First-principles data

[LAK + Boltzmann transport with a constant relaxation time] LaAuSb (No. 194), r2SCAN-relaxed structure (remark: the same calculation in r2SCAN missed its lab check on Hall coefficients for a constant mean free path; without dispersion, so weakly bound layers or chains may lie too far apart; its Fermi surface is small, so slight doping could change this greatly): low-field Hall coefficient R_0 for H ∥ a at T = 295 K = 90.9 ×10⁻¹⁰ m³/C, ordinary weak-field Hall coefficient at 295 K with the field along the c axis (negative for electron-like carriers) = 91.6 ×10⁻¹⁰ m³/C, ordinary ⟨R_H⟩ (295 K, B → 0, orientation average) = 91.1 ×10⁻¹⁰ m³/C
[HSE06 + Boltzmann transport with a constant mean free path] Lu5In3 (No. 193), r2SCAN-relaxed structure (remark: the same calculation in r2SCAN missed its lab check; a lower, magnetic state may exist; a component's sign depends on the scattering that is assumed): low-field Hall coefficient R_0 for H ∥ a at T = 295 K = 4.99 ×10⁻¹⁰ m³/C, ordinary weak-field Hall coefficient at 295 K with the field along the c axis (negative for electron-like carriers) = -1.69 ×10⁻¹⁰ m³/C, ordinary ⟨R_H⟩ (295 K, B → 0, orientation average) = 2.76 ×10⁻¹⁰ m³/C
[r2SCAN with spin–orbit coupling + Boltzmann transport with a constant relaxation time] Ba7Al4Ge9 (No. 42), at the r2SCAN equilibrium geometry, lattice constants ordered c < a < b (remark: the same calculation in r2SCAN missed its lab check on Hall coefficients for a constant mean free path; so anisotropic that a polycrystal's value can lie far from the mean): low-field Hall coefficient R_0 for H ∥ a at T = 295 K = 14.7 ×10⁻¹⁰ m³/C, ordinary Hall coefficient for B ∥ b and ω_cτ ≪ 1 at 295 K (R_H < 0 for electrons) = 3.30 ×10⁻¹⁰ m³/C, ordinary weak-field Hall coefficient at 295 K with the field along the c axis (negative for electron-like carriers) = -35.5 ×10⁻¹⁰ m³/C, ordinary ⟨R_H⟩ (295 K, B → 0, orientation average) = -5.83 ×10⁻¹⁰ m³/C
[HSE06 + Boltzmann transport with a constant relaxation time] B2 CuBe, r2SCAN-relaxed structure (remark: the same calculation in r2SCAN missed its lab check on Hall coefficients for a constant mean free path): low-field Hall coefficient R_0 at T = 295 K = 0.295 ×10⁻¹⁰ m³/C
[r2SCAN + Boltzmann transport with a constant relaxation time] Pt8In2As (No. 123), r2SCAN-relaxed structure (remark: this method missed its lab check on Hall coefficients for a constant mean free path): low-field Hall coefficient R_0 for H ∥ a at T = 295 K = 5.62 ×10⁻¹⁰ m³/C, ordinary weak-field Hall coefficient at 295 K with the field along the c axis (negative for electron-like carriers) = 9.56 ×10⁻¹⁰ m³/C, ordinary ⟨R_H⟩ (295 K, B → 0, orientation average) = 6.93 ×10⁻¹⁰ m³/C
[r2SCAN + Boltzmann transport with a constant mean free path] CaPtIn2 (No. 63), r²SCAN meta-GGA geometry, axes labelled b, c, a from longest to shortest (remark: this method missed its lab check; the bands' parts of the mean Hall coefficient nearly cancel, so unequal scattering could change even its sign): low-field Hall coefficient R_0 for H ∥ a at T = 295 K = 0.386 ×10⁻¹⁰ m³/C, ordinary Hall coefficient for B ∥ b and ω_cτ ≪ 1 at 295 K (R_H < 0 for electrons) = 2.51 ×10⁻¹⁰ m³/C, ordinary weak-field Hall coefficient at 295 K with the field along the c axis (negative for electron-like carriers) = -2.08 ×10⁻¹⁰ m³/C, ordinary ⟨R_H⟩ (295 K, B → 0, orientation average) = 0.271 ×10⁻¹⁰ m³/C
[HSE06 + Boltzmann transport with a constant relaxation time] Zr3Au2Al (No. 227), r2SCAN-relaxed structure (remark: the same calculation in r2SCAN missed its lab check on Hall coefficients for a constant mean free path): low-field Hall coefficient R_0 at T = 295 K = 17.6 ×10⁻¹⁰ m³/C
[LAK + Boltzmann transport with a constant relaxation time] Ni3N (No. 182), r2SCAN-relaxed structure (remark: the same calculation in r2SCAN missed its lab check on Hall coefficients for a constant mean free path; so anisotropic that a polycrystal's value can lie far from the mean): low-field Hall coefficient R_0 for H ∥ a at T = 295 K = 0.877 ×10⁻¹⁰ m³/C, ordinary weak-field Hall coefficient at 295 K with the field along the c axis (negative for electron-like carriers) = 5.81 ×10⁻¹⁰ m³/C, ordinary ⟨R_H⟩ (295 K, B → 0, orientation average) = 2.52 ×10⁻¹⁰ m³/C
[PBEsol + Boltzmann transport with a constant mean free path] BaAu2Sb2 (P21/m), r2SCAN structure, axes b < a < c (remark: the same calculation in r2SCAN missed its lab check; without dispersion, so weakly bound layers or chains may lie too far apart; so anisotropic that a polycrystal's value can lie far from the mean): ordinary ⟨R_H⟩ (295 K, B → 0, orientation average) = 2.47 ×10⁻¹⁰ m³/C
[RPBE + Boltzmann transport with electron-phonon scattering] Heusler ScCu2Ga (No. 225) (remark: the same calculation in r2SCAN missed its lab check on Hall coefficients for a constant mean free path): low-field Hall coefficient R_0 at T = 295 K = 0.313 ×10⁻¹⁰ m³/C, phonon-limited Hall mobility μ_H at 295 K = 1.6 cm²/(V s)
[HSE06 + Boltzmann transport with a constant relaxation time] ScNiGa2 (No. 63), r²SCAN meta-GGA geometry, axes labelled b, c, a from longest to shortest (remark: the same calculation in r2SCAN missed its lab check on Hall coefficients for a constant mean free path): low-field Hall coefficient R_0 for H ∥ a at T = 295 K = 0.090 ×10⁻¹⁰ m³/C, ordinary Hall coefficient for B ∥ b and ω_cτ ≪ 1 at 295 K (R_H < 0 for electrons) = 5.33 ×10⁻¹⁰ m³/C, ordinary weak-field Hall coefficient at 295 K with the field along the c axis (negative for electron-like carriers) = 3.36 ×10⁻¹⁰ m³/C, ordinary ⟨R_H⟩ (295 K, B → 0, orientation average) = 2.93 ×10⁻¹⁰ m³/C
[r2SCAN + Boltzmann transport with a constant relaxation time] IrGa2 (No. 63), r²SCAN meta-GGA geometry, axes labelled b, c, a from longest to shortest (remark: this method missed its lab check on Hall coefficients for a constant mean free path; the mean Hall coefficient's sign depends on the scattering that is assumed; so anisotropic that a polycrystal's value can lie far from the mean): low-field Hall coefficient R_0 for H ∥ a at T = 295 K = -6.65 ×10⁻¹⁰ m³/C, ordinary Hall coefficient for B ∥ b and ω_cτ ≪ 1 at 295 K (R_H < 0 for electrons) = 3.06 ×10⁻¹⁰ m³/C, ordinary weak-field Hall coefficient at 295 K with the field along the c axis (negative for electron-like carriers) = 2.77 ×10⁻¹⁰ m³/C, ordinary ⟨R_H⟩ (295 K, B → 0, orientation average) = -0.274 ×10⁻¹⁰ m³/C
[LAK + Boltzmann transport with a constant relaxation time] ScAgSn (No. 189), r2SCAN-relaxed structure (remark: the same calculation in r2SCAN missed its lab check on Hall coefficients for a constant mean free path; so anisotropic that a polycrystal's value can lie far from the mean): low-field Hall coefficient R_0 for H ∥ a at T = 295 K = -12.6 ×10⁻¹⁰ m³/C, ordinary weak-field Hall coefficient at 295 K with the field along the c axis (negative for electron-like carriers) = 63.8 ×10⁻¹⁰ m³/C, ordinary ⟨R_H⟩ (295 K, B → 0, orientation average) = 12.9 ×10⁻¹⁰ m³/C
[PBEsol + Boltzmann transport with a constant mean free path] C15 Al2Sc (Fd-3m), r2SCAN structure (remark: the same calculation in r2SCAN missed its lab check): low-field Hall coefficient R_0 at T = 295 K = 2.93 ×10⁻¹⁰ m³/C
[r2SCAN + Boltzmann transport with electron-phonon scattering] Ta2Si (No. 140) (remark: this method missed its lab check on Hall coefficients for a constant mean free path): low-field Hall coefficient R_0 for H ∥ a at T = 295 K = -3.30 ×10⁻¹⁰ m³/C, ordinary weak-field Hall coefficient at 295 K with the field along the c axis (negative for electron-like carriers) = -10.2 ×10⁻¹⁰ m³/C, ordinary ⟨R_H⟩ (295 K, B → 0, orientation average) = -5.59 ×10⁻¹⁰ m³/C, phonon-limited Hall mobility at 295 K from direction-averaged transport coefficients = 15 cm²/(V s)
[PBEsol + Boltzmann transport with a constant relaxation time] Zr3Cu2Zn (No. 227), r2SCAN-relaxed structure (remark: the same calculation in r2SCAN missed its lab check on Hall coefficients for a constant mean free path): low-field Hall coefficient R_0 at T = 295 K = 0.561 ×10⁻¹⁰ m³/C
[PBEsol + Boltzmann transport with a constant mean free path] Mg2Rh (No. 139), r2SCAN-relaxed structure (remark: the same calculation in r2SCAN missed its lab check): low-field Hall coefficient R_0 for H ∥ a at T = 295 K = 0.538 ×10⁻¹⁰ m³/C, ordinary weak-field Hall coefficient at 295 K with the field along the c axis (negative for electron-like carriers) = 3.75 ×10⁻¹⁰ m³/C, ordinary ⟨R_H⟩ (295 K, B → 0, orientation average) = 1.61 ×10⁻¹⁰ m³/C
[r2SCAN + Boltzmann transport with a constant mean free path] half-Heusler MgCuBi, r2SCAN-relaxed structure (remark: this method missed its lab check; the bands' parts of the mean Hall coefficient nearly cancel, so unequal scattering could change even its sign): low-field Hall coefficient R_0 at T = 295 K = 1.53 ×10⁻¹⁰ m³/C
[HSE06 + Boltzmann transport with a constant mean free path] LaNi2In (No. 51), structure optimized with r2SCAN, axes chosen so that c > a > b (remark: the same calculation in r2SCAN missed its lab check): low-field Hall coefficient R_0 for H ∥ a at T = 295 K = 0.506 ×10⁻¹⁰ m³/C, ordinary Hall coefficient for B ∥ b and ω_cτ ≪ 1 at 295 K (R_H < 0 for electrons) = -4.00 ×10⁻¹⁰ m³/C, ordinary weak-field Hall coefficient at 295 K with the field along the c axis (negative for electron-like carriers) = -1.08 ×10⁻¹⁰ m³/C, ordinary ⟨R_H⟩ (295 K, B → 0, orientation average) = -1.53 ×10⁻¹⁰ m³/C
[r2SCAN with spin–orbit coupling + Boltzmann transport with a constant mean free path] La5Ni6In11 (Cmmm), r2SCAN structure, axes c < a < b (remark: the same calculation in r2SCAN missed its lab check; so anisotropic that a polycrystal's value can lie far from the mean): low-field Hall coefficient R_0 for H ∥ a at T = 295 K = -3.55 ×10⁻¹⁰ m³/C, ordinary Hall coefficient for B ∥ b and ω_cτ ≪ 1 at 295 K (R_H < 0 for electrons) = 12.8 ×10⁻¹⁰ m³/C, ordinary weak-field Hall coefficient at 295 K with the field along the c axis (negative for electron-like carriers) = -10.3 ×10⁻¹⁰ m³/C, ordinary ⟨R_H⟩ (295 K, B → 0, orientation average) = -0.337 ×10⁻¹⁰ m³/C
[LAK + Boltzmann transport with a constant mean free path] BaCu (P63/mmc), r2SCAN structure (remark: the same calculation in r2SCAN missed its lab check; without dispersion, so weakly bound layers or chains may lie too far apart; a component's sign depends on the scattering that is assumed): low-field Hall coefficient R_0 for H ∥ a at T = 295 K = -7.41 ×10⁻¹⁰ m³/C, ordinary weak-field Hall coefficient at 295 K with the field along the c axis (negative for electron-like carriers) = -7.81 ×10⁻¹⁰ m³/C, ordinary ⟨R_H⟩ (295 K, B → 0, orientation average) = -7.54 ×10⁻¹⁰ m³/C
[PBEsol + Boltzmann transport with a constant relaxation time] AgTe3 (No. 229), r2SCAN-relaxed structure (remark: the same calculation in r2SCAN missed its lab check on Hall coefficients for a constant mean free path; without dispersion, so weakly bound layers or chains may lie too far apart; the lattice has imaginary phonons at 295 K in one or more functionals): low-field Hall coefficient R_0 at T = 295 K = -1.67 ×10⁻¹⁰ m³/C
[r2SCAN with spin–orbit coupling + Boltzmann transport with a constant mean free path] Pd3Ga7 (Im-3m), r2SCAN structure (remark: the same calculation in r2SCAN missed its lab check; the mean Hall coefficient's sign depends on the scattering that is assumed): low-field Hall coefficient R_0 at T = 295 K = 2.36 ×10⁻¹⁰ m³/C
[HSE06 + Boltzmann transport with a constant relaxation time] LaPd2Ge2 (No. 139), r2SCAN-relaxed structure (remark: the same calculation in r2SCAN missed its lab check on Hall coefficients for a constant mean free path): low-field Hall coefficient R_0 for H ∥ a at T = 295 K = 1.98 ×10⁻¹⁰ m³/C, ordinary weak-field Hall coefficient at 295 K with the field along the c axis (negative for electron-like carriers) = -1.78 ×10⁻¹⁰ m³/C, ordinary ⟨R_H⟩ (295 K, B → 0, orientation average) = 0.724 ×10⁻¹⁰ m³/C